With GGA-PBEsol, we obtain for Hf substituting for Pa in Pa in Fm-3m (1 in 27) a DOS near E_F (about ±0.4 eV) of 1.893 states/eV per atom.
With r²SCAN, we obtain for Hf at the Zr position in rhombohedral Zr2Ti3N5 in R-3m (1 out of 8) a DOS near E_F (about ±0.4 eV) of 0.373 states/eV per atom.
With GGA-PBEsol, we obtain for S at the N position (next to 6 Zr) in trigonal ZrTiVN3 in P-3m1 (5.56% S-doped) a DOS near E_F (about ±0.4 eV) of 0.544 states/eV per atom.
Calculations on N at the C position in rhombohedral ZrTaC2 in R-3m (1 out of 14) with GGA-PBEsol yield a DOS near E_F (about ±0.4 eV) of 0.280 states/eV per atom.
Calculations on hexagonal SrLiSn in P63/mmc with PBE+D3 yield a DOS near E_F (about ±0.4 eV) of 0.218 states/eV per atom.
Calculations on Nb at the Zr position in monoclinic Hf2Zr2C3N in C2/m (12.5% Nb-doped, at a (10-10) biaxial strain of +0.8% (ordered structure's axes)) with GGA-PBE yield a DOS near E_F (about ±0.4 eV) of 0.210 states/eV per atom.
With GGA-PBE, we obtain for a neutral Cu-on-Al antisite (next to 8 Al and 4 W) in WMoCuAl5 in P4/mmm (32-atom cell) (remark: doubtful) a DOS near E_F (about ±0.4 eV) of 0.265 states/eV per atom.
Calculations on Hf substituting for Zr (next to 5 C and 1 N) in Zr2CN in P4/mmm (16.7% Hf) with TPSS yield a DOS near E_F (about ±0.4 eV) of 0.251 states/eV per atom.
With optB88-vdW, we obtain for a neutral Pt vacancy in orthorhombic PtSi in Pnma (32-atom cell) a DOS near E_F (about ±0.4 eV) of 0.252 states/eV per atom.
Calculations on a neutral H interstitial defect in tetragonal Y3Au2 in P4/mbm (30-atom simulation cell) with GGA-PBEsol yield a DOS near E_F (about ±0.4 eV) of 1.023 states/eV per atom.
With rev-vdW-DF2, we obtain for trigonal Ge2C3Si3 in P3m1 a DOS near E_F (about ±0.4 eV) of 0.146 states/eV per atom.
With GGA-PBEsol, we obtain for Cu substituting for Ni in NiSi2 in Fm-3m (12.5% Cu) a DOS near E_F (about ±0.4 eV) of 0.304 states/eV per atom.
Calculations on Ge at the Al position (next to 8 Al and 4 W) in tetragonal W2PtAl5 in P4/mmm (1 out of 20) with GGA-PBEsol (remark: doubtful: the average over energy may be far from the value at the Fermi level itself, and can even change the other way) yield a DOS near E_F (about ±0.4 eV) of 0.544 states/eV per atom.
With GGA-PBEsol, we obtain for a neutral Cu-on-Sb antisite (4-fold site) in LaCuSb2 in P4/nmm (32-atom cell) a DOS near E_F (about ±0.4 eV) of 0.328 states/eV per atom.
Calculations on the neutral S vacancy (site 2 of 3) in trigonal NbWS3Se in P3m1 (24-atom simulation cell) with GFN1-xTB (tight binding) yield a DOS near E_F (about ±0.4 eV) of 0.533 states/eV per atom.
With GGA-PBEsol, we obtain for α-zirconium in P63/mmc a DOS near E_F (about ±0.4 eV) of 1.091 states/eV per atom.
Calculations on hexagonal LaPt5 in P6/mmm with GGA-PBE yield a DOS near E_F (about ±0.4 eV) of 0.634 states/eV per atom.
With DFT-LDA, we obtain for Ni at the Co position (4-fold site) in cubic cobalt(II,III) sulfide in Fd-3m (16.7% Ni-doped) a DOS near E_F (about ±0.4 eV) of 0.515 states/eV per atom.
With MS2, we obtain for TiVSiGe in Pmm2 a DOS near E_F (about ±0.4 eV) of 0.625 states/eV per atom.
With LDA (VWN), we obtain for O substituting for N (site 3 of 3) in Hf3Zr2N5 in C2/m (20% O) a DOS near E_F (about ±0.4 eV) of 0.332 states/eV per atom.
With WC, we obtain for a neutral native Sn interstitial in rhombohedral SnSi3 in R-3m (32-atom simulation cell) a DOS near E_F (about ±0.4 eV) of 0.165 states/eV per atom.
Calculations on a neutral O interstitial in MoN in P63/mmc (32-atom cell) with PBEsol+U yield a DOS near E_F (about ±0.4 eV) of 0.328 states/eV per atom.
Calculations on In at the Nb position in tetragonal NbZrO4 in P-4m2 (biaxial ε_∥ = -2.4% on (001), doping level 1/4) with r²SCAN (remark: doubtful) yield a DOS near E_F (about ±0.4 eV) of 0.293 states/eV per atom.
With revTPSS, we obtain for FeIrCo12 in R-3 a DOS near E_F (about ±0.4 eV) of 1.057 states/eV per atom, a spin polarization near the Fermi level of -55.98 % and a maximum local spin moment of 2.624 μ_B.